| Crystal | Symmetry | Case | Functional | Calculated minimum direct energy gap [eV] |
|---|---|---|---|---|
| PbZn₂O₃ | Immm, no. 71 | - | DFT-r2SCAN | 2.272 |
| C₈H₅FN₄ | P-1, no. 2 | at 3 GPa | DD-RSH-CAM | 5.021 |